formula; symmetry; case; method; remark; result
anticotunnite magnesium silicide; -; Pb-for-Mg substitution (Pb(Mg)) (12-fold site), 1 in 16; MACE-MPA-0 (machine-learned potential); -; substitution energy E_sub 1.2 eV
Sc2YN; R-3m; (11-20) slab, 4.9 Å film; DFT (PBEsol); -; computed energy band gap 0.0 eV
Ag2ScNaCl6; R3; Au-for-Ag substitution (Au(Ag)) (site 2 of 2), 1 in 8; r2SCAN meta-GGA; -; "computed widest band gap in the vicinity of the Fermi level 2.883 eV; computed occupied-unoccupied gap 2.883 eV"
SnMn2F6; P-31m; neutral F vacancy (V(F)), 27-atom cell, from the pure elements; r2SCAN meta-GGA; -; energy of formation 5.2 eV
MgZnSnO4; Cm; S substituting for O (site 5 of 6), 1 in 16; HSE06 hybrid DFT; doubtful: it includes the strain energy of another functional's geometry; substitution energy E_sub 3.3 eV
Pt2Ir2La2P3; I-4m2; (100) slab, 8.2 Å film; SOGGA; doubtful: it includes the strain energy of another functional's geometry; E_surf 1.8 J/m^2
LiCNS; Pnma; (010) slab, 7.3 Å film; r2SCAN meta-GGA; doubtful: the cells may differ in a second way, such as a distortion that only some of them made, so their differences needn't come from the stated change; electron affinity (EA) 1.9 eV
NiSn4; P4/nbm; Al substituting for Sn, 12.5% Al; DFT (PBEsol); -; "a-axis lattice constant 6.167 Å; c lattice constant 5.628 Å; mean distance between the dopant and its 2 nearest neighbours 2.513 Å; ΔV_atom/V_atom -3.775 %"
MgSrH4; Cmc21; (010) slab, 6.6 Å film; sX-LDA; doubtful: it includes the strain energy of another functional's geometry; E_surf 0.4 J/m^2
AuLiH2; R-3m; (11-20) slab, 11.0 Å film; r2SCAN meta-GGA; -; E_surf 0.4 J/m^2
Al3CoTa2; P63/mmc; neutral Co vacancy (V(Co)), 36-atom cell, from the pure elements; DFT (PBEsol); -; energy of formation 2.3 eV
Lu4SiCCl4; P2/m; -; PBEsol+D3(BJ); -; atomic volume 21 Å³/atom
In2RhY6; P-62m; neutral Y vacancy (V(Y)) (13-fold site), 27-atom cell, from the pure elements; DFT (PBEsol); -; energy of formation 2.0 eV
La8PtAu2; C2/m; -; BLYP; -; density of electronic states g(E) within roughly 0.4 eV on either side of the Fermi level 1.115 states/eV per atom
scrutinyite (lead(IV) oxide); -; (010) slab, 5.9 Å film; r2SCAN+rVV10; -; E_surf 1.2 J/m^2
In2Pd; Fm-3m; (111) slab, 11.0 Å film; r2SCAN meta-GGA; doubtful; density of electronic states g(E) within roughly 0.2 eV on either side of the Fermi level 0.575 states/eV per atom
YAsTe; Pnma; (001) surface, 4.0 Å film; PET-MAD-S 1.6 (machine-learned potential); -; E_surf 0.5 J/m^2
PtNb2Ta3; Cmmm; -; r2SCAN meta-GGA; -; average distance between Ta and its 8 nearest neighbours 2.827 Å
Ca3AgIn2; P4/mmm; (110) surface, 10.5 Å film; DFT (PBEsol); -; WF 3.1 eV
Cu6PdPt5; P2/m; -; MACE-MPA-0 (machine-learned potential); -; frequency of the lowest Γ-point optical mode (negative values denote imaginary frequencies) 49.81 cm⁻¹
LaCa4Se5; -; film with its surfaces parallel to the (001) planes, about 15 Å thick ({100} on the underlying cubic axes); HSEsol+SOC; -; computed energy band gap 0.0 eV
Pt2VS4Te2; C2/m; isolated sheet, 1 layer; HISS; doubtful; net magnetic moment μ 0.1 μ_B/atom
Ru12W; Im-3; Mn-for-Ru substitution (Mn(Ru)), 1 in 24; DFT (PBEsol); -; substitution energy E_sub -0.1 eV
MnNaRb2F6; I4/mmm; (100) slab, 8.8 Å film; r2SCAN+rVV10; doubtful: it includes the strain energy of another functional's geometry; E_surf 0.5 J/m^2